Q: What does GFN1-xTB (tight binding) give for CoNi3Si8 in C2/m (+1.2% shear strain between [010] and [100])?
A: The energy relative to the unstrained cell is -6.712 meV/atom and the shear stress is -0.119 GPa.

Task: estimate the GFN1-xTB (tight binding) result for W₆Mo in No. 69 (ε_biax = +2% in the (010) plane).
Answer: energy relative to the unstrained cell 18.06 meV/atom and mean in-plane stress, positive in tension 7.848 GPa

Q: What does DFT (LDA) give for SrHfCu₁₀ in No. 191 (ε_biax = +0.75% in the (101̄0) plane)?
A: The energy relative to the unstrained cell is 0.822 meV/atom and the mean in-plane stress, positive in tension is 1.486 GPa.

Q: What does rigid-ion Morse (force field) give for Ba₂TiSnO₆ in No. 38 (uniaxial ε_[100] = +2.4%, ε⊥ = 0) (remark: doubtful)?
A: The energy relative to the unstrained cell is 5.640 meV/atom and the uniaxial stress, positive in tension is 5.377 GPa.

Q: What does revPBE+D3(BJ) give for SrSbSe₂F in No. 129 (ε_biax = +2.4% in the (001) plane)?
A: The energy relative to the unstrained cell is 9.034 meV/atom and the mean in-plane stress, positive in tension is 2.448 GPa.

Q: What does PET-OMAD-S (machine-learned potential) give for YAl2GaN4 in Cmmm (+1.5% biaxial strain in the (010) plane)?
A: The energy relative to the unstrained cell is 3.451 meV/atom and the mean in-plane stress, positive in tension is 3.495 GPa.

Q: What does PBE+D3(BJ) give for BiSb3Te6 in R3m (-0.5% uniaxial strain along [1-100])?
A: The energy relative to the unstrained cell is 0.128 meV/atom and the uniaxial stress, positive in tension is -0.260 GPa.

Q: What does MACE-MPA-0+D3(BJ) (machine-learned potential) give for trigonal LiNbO₃ (uniaxial ε_[11̄00] = -3%, ε⊥ = 0)?
A: The energy relative to the unstrained cell is 6.128 meV/atom and the uniaxial stress, positive in tension is -6.259 GPa.

Task: estimate the DFT-PBEsol result for a two-dimensional (2D) nanosheet of TiSnS₄ (under an in-plane biaxial strain of +2.4%).
Answer: energy relative to the unstrained cell 9.526 meV/atom and mean in-plane stress, positive in tension 1.891 N/m

Task: estimate the DFT (r2SCAN) result for SnF₂ in No. 92 (ε_biax = +1% in the (110) plane) (remark: doubtful: it includes the strain energy of another functional's geometry).
Answer: energy relative to the unstrained cell 2.105 meV/atom

Q: What does DFT-PBEsol give for HgZnSSe in No. 156 (ε_biax = -0.5% in the (112̄0) plane)?
A: The energy relative to the unstrained cell is 0.379 meV/atom and the mean in-plane stress, positive in tension is -0.455 GPa.

Q: What does DFT-PBEsol give for HfWO₅ in No. 6 (uniaxial strain ε = -1.2% along [001])?
A: The energy relative to the unstrained cell is 0.514 meV/atom and the uniaxial stress, positive in tension is -1.031 GPa.

Q: What does SevenNet-0 (machine-learned potential) give for Cu₂InAlO₄ in No. 12 (ε_biax = +0.5% in the (001) plane)?
A: The energy relative to the unstrained cell is 0.491 meV/atom and the mean in-plane stress, positive in tension is 1.283 GPa.

Task: estimate the SevenNet-l3i5 (machine-learned potential) result for GeBiSbTe₄ in No. 3 (ε_biax = +1.2% in the (001) plane).
Answer: energy relative to the unstrained cell 0.942 meV/atom and mean in-plane stress, positive in tension 0.365 GPa

Q: What does MACE-MPA-0 (machine-learned potential) give for TiVO₄ in No. 65 (ε_biax = -1.6% in the (100) plane)?
A: The energy relative to the unstrained cell is 8.598 meV/atom and the mean in-plane stress, positive in tension is -8.398 GPa.

Task: estimate the PET-OMAD-S (machine-learned potential) result for In₇AlAs₈ in No. 25 (ε_biax = +4.5% in the (001) plane).
Answer: energy relative to the unstrained cell 22.34 meV/atom and mean in-plane stress, positive in tension 2.680 GPa

Q: What does RPBE give for zinc-blende InSb in F-43m (+0.8% uniaxial strain along [111])?
A: The energy relative to the unstrained cell is 0.402 meV/atom and the uniaxial stress, positive in tension is 0.450 GPa.

Q: What does GFN1-xTB (tight binding) give for 4H-SiC in No. 186 (ε_biax = +2% in the (112̄0) plane, all other strains zero)?
A: The energy relative to the unstrained cell is 13.76 meV/atom and the mean in-plane stress, positive in tension is 9.383 GPa.

Q: What does PBE+D3(BJ) give for W₃MoS₈ in No. 187 (ε_biax = +4.5% in the (0001) plane, all other strains zero)?
A: The energy relative to the unstrained cell is 59.21 meV/atom and the mean in-plane stress, positive in tension is 11.36 GPa.

Task: estimate the DFT-PBEsol result for In₅P₄Sb in No. 160 (ε_biax = -3% in the (0001) plane, all other strains zero).
Answer: energy relative to the unstrained cell 23.59 meV/atom and mean in-plane stress, positive in tension -4.935 GPa

Task: estimate the PET-OMat-S (machine-learned potential) result for Hf₂ZrTiO₈ in No. 65 (ε_biax = +1.2% in the (010) plane).
Answer: energy relative to the unstrained cell 5.664 meV/atom and mean in-plane stress, positive in tension 6.006 GPa

Q: What does PET-OMat-S (machine-learned potential) give for Fe₃GaBi in No. 166 (ε_biax = -1.6% in the (0001) plane)?
A: The energy relative to the unstrained cell is 5.061 meV/atom and the mean in-plane stress, positive in tension is -3.367 GPa.

Task: estimate the DFT-PBE result for LaZnSbS in No. 129 (ε_biax = -4.5% in the (100) plane).
Answer: energy relative to the unstrained cell 13.21 meV/atom and mean in-plane stress, positive in tension -1.958 GPa

Task: estimate the SevenNet-0 (machine-learned potential) result for InAlN2 in P3m1 (-1% biaxial strain in the (0001) plane).
Answer: energy relative to the unstrained cell 2.781 meV/atom and mean in-plane stress, positive in tension -3.399 GPa